Task: estimate the DFT (LDA) result for PdNi3Ge2Si2 (Pm).
Answer: density of states within about 0.2 eV of the Fermi energy 0.284 states/eV per atom